Simulation summary

harmonic transition-state theory on optB88-vdW//rev-vdW-DF2 gives the reaction C$_{2}$H$_{4}$* + O* → CH$_{2}$CH* + OH* on the Rh(211) surface (remark: the same calculation in rev-vdW-DF2 missed its lab check on barriers) a log10 of the forward reaction rate per site in s⁻¹ at unit coverages and 200 °C of 0.2, a log10 of the forward reaction rate per site in s⁻¹ at unit coverages and 300 °C of 2.3, a log10 of the forward reaction rate per site in s⁻¹ at unit coverages and 400 °C of 3.8 and a log10 of the backward rate constant in site⁻¹ s⁻¹ at 300 °C and unit coverages of 1.3.